DFT results

We ran optB88-vdW//r2SCAN+rVV10 on the reaction butanal → butanal* (bound by its C and its O, with one of the surface's OH pulled off it and onto the C in the product's settled form) on amorphous Al2O3 surface with an OH density of 7.2 nm⁻² (1.11 nm² supercell) (remark: r2SCAN+rVV10 missed its lab check on barriers; one patch of a glass that a learned potential made; the slab has a lower form) and found that its transition-state energy (relative to the separated reactants) is 0.26 eV.
We ran transition-state theory on r2SCAN+rVV10 on the reaction Ru(EtCp)2 → C14H17Ru* + H* (by C-H scission; Ru(EtCp)2 = bis(ethylcyclopentadienyl)ruthenium) at a full inhibitor layer of (dimethylamino)dimethyl(3,3,3-trifluoropropyl)silane (bound by SiMe2(C2H4CF3)(NMe2) → SiC7H15NF3* + ½ H2; 1.9 per nm²) on bare Ru(0001) (1.57 nm² cell, gas at 10 Pa) (remark: not checked against measurements; an unconfirmed saddle; assumes that the H is carried off; may include the layer's own decomposition; other bonds change too; the inhibitors move aside, over an unknown barrier; the true top may be higher; with estimated vibrations) and found that its log10 of the net rate per site in s⁻¹, ignoring competing reactions (150 °C) is 4.2, its log10 of the net rate per site in s⁻¹, ignoring competing reactions (250 °C) is 4.1 and its log10 of the net rate per site in s⁻¹, ignoring competing reactions (350 °C) is 4.1.
We ran HSE06-D3(BJ)//r2SCAN+rVV10 on bis(acetylacetonato)dicarbonylruthenium adsorbed on NH2/NH-terminated amorphous Si3N4 (4.3 NH2/nm², 4.3 NH/nm²) (2.33 nm² supercell) (remark: not checked against measurements; one patch of a glass that a learned potential made; the slab has a lower form) and found that its molecular adsorption energy (negative if bound) is -1.15 eV.
We ran r2SCAN+rVV10 on the reaction Ge-H* + SiCl4 → Ge-Cl* + SiHCl3 on Si0.5Ge0.5(100)-2×1 surface with one hydrogen atom bonded to each end of every dimer (1.22 nm² supercell) (remark: one random arrangement of the alloy) and found that its Ge-Cl distance at the transition state (a bond that the reaction forms) is 2.54 Å, its Si-H distance at the transition state (a bond that the reaction forms) is 1.55 Å, its Ge-H distance at the transition state (a bond that the reaction breaks) is 2.00 Å, its Si-Cl distance at the transition state (a bond that the reaction breaks) is 2.22 Å, its lower bound on the transition state's imaginary frequency is 127 cm-1 and its zero-point correction to the transition-state energy (relative to the separated reactants) is 0.02 eV.
We ran optB88-vdW//r2SCAN+rVV10 on the reaction Ru(acac)3 → C15H20O6Ru* + H* (by C-H scission; Ru(acac)3 = tris(acetylacetonato)ruthenium) on clean Co(0001) (1.47 nm² supercell) (remark: r2SCAN+rVV10 missed its lab check on barriers; a higher saddle may lie on the way; crowded by its periodic images; the adsorbed molecule has a nearly broken bond) and found that its activation barrier (from the adsorbed state) is 1.07 eV.
We ran ωB97M-V//r2SCAN+rVV10 on the reaction O-H* + Si(NCO)4 → O-Si(NCO)3* + HNCO at a full inhibitor layer of (dimethylamino)trimethylsilane (bound by SiMe3(NMe2) + H* → SiC3H9* + C2H7N; 2.8 per nm²), less one molecule per cell, on amorphous SiO2 surface with an OH density of 4.1 nm⁻² (1.45 nm² supercell) (remark: not checked against measurements; one patch of a glass that a learned potential made; the slab has a lower form) and found that its transition-state energy (relative to the separated reactants) is 0.80 eV, its activation barrier (from the adsorbed state) is 1.77 eV, its shift of the transition-state energy by the inhibitor (inhibited less uninhibited surface, each at its best site) is 0.42 eV, its reaction energy (from the separated reactants to the adsorbed products) is -0.97 eV and its reaction energy (from the separated reactants to the separated products) is -0.51 eV.
We ran transition-state theory on rev-vdW-DF2//r2SCAN+rVV10 on the reaction MoCl5 → MoCl4* + Cl* at a full inhibitor layer of acetic acid (bound by AcOH + OH* → C2H3O2* + H2O; 3.4 per nm²), less one molecule per cell, on amorphous WO3 with 4.1 OH per nm² (a model of tungsten's native oxide) (1.46 nm² cell, gas at 10 Pa) (remark: not checked against measurements; a higher saddle may lie on the way; an unconfirmed saddle; one patch of a glass that a learned potential made; with estimated vibrations) and found that its Arrhenius activation energy of the reaction from the adsorbed state (400 °C) is 0.59 eV, its log10 of the rate constant of the reaction from the adsorbed state in s⁻¹ (400 °C) is 8.1, its log10 of the reverse rate constant in s⁻¹ (400 °C) is 7.0 and its log10 of the forward rate per site in s⁻¹, ignoring the reverse reaction (400 °C) is 1.2.
We ran optB88-vdW//r2SCAN+rVV10 on the reaction [C2H6N]* + Ru(EtCp)2 → EtCp* + [C2H6N]Ru(EtCp) (Ru(EtCp)2 = bis(ethylcyclopentadienyl)ruthenium) at a full inhibitor layer of (dimethylamino)trimethylsilane (bound by SiMe3(NMe2) → SiC3H9* + C2H6N*; 1.2 per nm²) on (2×1)-O/W(110) with 1/2 ML of O at 3-fold sites (1.70 nm² supercell) (remark: not checked against measurements; an inhibitor lifts off the surface, over an unknown barrier; from a constrained structure, not a true saddle) and found that its transition-state energy (relative to the separated reactants) is 2.46 eV and its activation barrier (from the adsorbed state) is 3.76 eV.
When HfCl4 adsorbed on a full inhibitor layer of FC6H4NH2 (bound by FC6H4NH2 + OH* → C6H5NF* + H2O; 3.3 per nm²), less one molecule per cell, on amorphous HfO2 with 6.7 OH per nm² (1.19 nm² cell) is calculated with transition-state theory on ωB97M-V//r2SCAN+rVV10 (remark: not checked against measurements; one patch of a glass that a learned potential made; with estimated vibrations), the Arrhenius activation energy of molecular desorption (250 °C) is 2.98 eV, the log10 of the rate constant of molecular desorption in s⁻¹ (150 °C) is -17.4, the log10 of the rate constant of molecular desorption in s⁻¹ (250 °C) is -10.6 and the log10 of the rate constant of molecular desorption in s⁻¹ (350 °C) is -6.0.
When the reaction [CH3O3S]* + Mo(CO)6 → [CH3O3S]Mo(CO)5* + CO at a full inhibitor layer of methanesulfonic acid (bound by MeSO3H → CH3SO3* + ½ H2; 5.6 per nm²), less one molecule per cell, on TiN (100), bare (1.78 nm² supercell) is calculated with r2SCAN+rVV10, the Bader charge of the reacting O atom at the transition state is -1.41 e, the Bader charge of the reacting Mo atom at the transition state is 1.44 e and the Bader charge of the reacting C atom at the transition state is 1.20 e.
When RuO4 adsorbed on a full inhibitor layer of butyl(dimethylamino)dimethylsilane (bound by SiMe2(nBu)(NMe2) → SiC8H20N* + ½ H2; 1.3 per nm²) on bare Cu(111) (1.48 nm² cell) is calculated with transition-state theory on optB88-vdW//r2SCAN+rVV10 (remark: not checked against measurements; with estimated vibrations), the Arrhenius activation energy of molecular desorption (250 °C) is 3.18 eV, the log10 of the rate constant of molecular desorption in s⁻¹ (150 °C) is -20.9, the log10 of the rate constant of molecular desorption in s⁻¹ (250 °C) is -13.7 and the log10 of the rate constant of molecular desorption in s⁻¹ (350 °C) is -8.7.
We ran transition-state theory on rev-vdW-DF2//r2SCAN+rVV10 on MoO2Cl2 adsorbed on a full inhibitor layer of bis(dimethylamino)dimethylsilane (bound by SiMe2(NMe2)2 + H* → SiC4H12N* + C2H7N; 2.0 per nm²) on OH-terminated a-MoO3 (4.1 OH/nm²) as a model for molybdenum native oxide (1.46 nm² surface unit cell, gas-phase pressure of 10 Pa) (remark: not checked against measurements; one patch of a glass that a learned potential made; with estimated vibrations) and found that its log10 of the equilibrium fractional coverage by the intact molecule, ignoring reactions (400 °C) is -9.6.